Cs2Br3Cl6 (space group C2/c)
functional: r2SCAN+rVV10
opposite-spin valence band edge below the VBM: 0.05 eV
spin splitting between the conduction band edges: 2.35 eV

Gd3 O12 Y5 (space group P1, triclinic)
functional: DFT (r2SCAN)
opposite-spin valence band edge below the VBM: 0.09 eV
spin splitting between the conduction band edges: 0.03 eV

Al1 Co1 Fe1 O4 (space group P41, tetragonal)
functional: r2SCAN+U
opposite-spin valence band edge below the VBM: 0.02 eV
spin splitting between the conduction band edges: 1.94 eV

Ra2US6 (space group P42/nmc)
functional: r2SCAN+rVV10
opposite-spin valence band edge below the VBM: 0.95 eV
spin splitting between the conduction band edges: 0.26 eV

K5NpF9 (space group Cmc21)
functional: r2SCAN+U
opposite-spin valence band edge below the VBM: 1.69 eV
spin splitting between the conduction band edges: 0.72 eV

orthorhombic EuF3
functional: DFT (r2SCAN)
opposite-spin valence band edge below the VBM: 1.13 eV
spin splitting between the conduction band edges: 3.74 eV

F6 La1 V1 (space group Fm-3m, cubic)
functional: r2SCAN+U
opposite-spin valence band edge below the VBM: 3.49 eV
spin splitting between the conduction band edges: 1.20 eV

Ba1 Cl6 V2 (space group P-31m, trigonal)
functional: r2SCAN+U+rVV10
opposite-spin valence band edge below the VBM: 2.58 eV
spin splitting between the conduction band edges: 0.55 eV

Mn3 O8 Zn2 (space group Pmn21, orthorhombic)
functional: r2SCAN+U
opposite-spin valence band edge below the VBM: 0.28 eV
spin splitting between the conduction band edges: 0.59 eV

Ag1 Cu6 Mo5 O24 V1 (space group P1, triclinic)
functional: r2SCAN+U
opposite-spin valence band edge below the VBM: 0.01 eV
spin splitting between the conduction band edges: 0.03 eV

Li4 Mn3 O7 (space group P-1, triclinic)
functional: r2SCAN+U
opposite-spin valence band edge below the VBM: 0.00 eV
spin splitting between the conduction band edges: 0.57 eV

Am1 Cl1 Mn1 O6 Se2 (space group P-1, triclinic)
functional: r2SCAN+U
opposite-spin valence band edge below the VBM: 1.72 eV
spin splitting between the conduction band edges: 2.32 eV

Na3Cr2NpSe6 (space group C2/m)
functional: DFT (r2SCAN)
opposite-spin valence band edge below the VBM: 1.09 eV
spin splitting between the conduction band edges: 0.83 eV

VSb2Se4 (space group C2/m)
functional: r2SCAN+rVV10
opposite-spin valence band edge below the VBM: 0.83 eV
spin splitting between the conduction band edges: 0.07 eV

Rb3 S6 Sc2 U1 (space group C2/m, monoclinic)
functional: r2SCAN+rVV10
opposite-spin valence band edge below the VBM: 2.29 eV
spin splitting between the conduction band edges: 0.18 eV

F6 In1 Ni1 Tl1 (space group P312, trigonal)
functional: r2SCAN+U
opposite-spin valence band edge below the VBM: 0.17 eV
spin splitting between the conduction band edges: 0.06 eV

C10H13Cl3N4Ni (space group Cc, monoclinic)
functional: r2SCAN+rVV10
opposite-spin valence band edge below the VBM: 0.05 eV
spin splitting between the conduction band edges: 1.50 eV

NiCO4 (space group P21)
functional: r2SCAN+U
opposite-spin valence band edge below the VBM: 0.01 eV
spin splitting between the conduction band edges: 1.54 eV

F6 In1 Li1 Mn1 (space group P42nm, tetragonal)
functional: r2SCAN+U
opposite-spin valence band edge below the VBM: 2.94 eV
spin splitting between the conduction band edges: 0.31 eV

Cl4 F2 Np1 Tl2 (space group C2/m, monoclinic)
functional: r2SCAN+rVV10
opposite-spin valence band edge below the VBM: 0.96 eV
spin splitting between the conduction band edges: 0.38 eV

Co1 Cr1 Fr2 S4 (space group Fddd, orthorhombic)
functional: r2SCAN+rVV10
opposite-spin valence band edge below the VBM: 0.80 eV
spin splitting between the conduction band edges: 1.19 eV

Cl9 Li2 Np1 Rb3 (space group P-3m1, trigonal)
functional: r2SCAN+U
opposite-spin valence band edge below the VBM: 0.02 eV
spin splitting between the conduction band edges: 0.68 eV

C7H9CoNO7 (space group P-1, triclinic)
functional: r2SCAN+U+rVV10
opposite-spin valence band edge below the VBM: 0.12 eV
spin splitting between the conduction band edges: 0.02 eV

TaV2O6 (space group Amm2)
functional: r2SCAN+U
opposite-spin valence band edge below the VBM: 1.70 eV
spin splitting between the conduction band edges: 0.96 eV